Simulation summary

TaSn3S2Se6 in P3m1, neutral Se vacancy (site 1 of 6), 48-atom cell / r2SCAN+D3(BJ) (remark: doubtful: the average over energy may be far from the value at the Fermi level itself, and can even change the other way) / density of electronic states g(E) within roughly 0.4 eV on either side of the Fermi level 0.145 states/eV per atom
SbSe2 in C2/m, monoclinic / B1WC / calculated band gap 1.26 eV